Simulation summary

trigonal Br18CsErNb6 [P-31c] | r²SCAN+rVV10 | bulk modulus: 26 GPa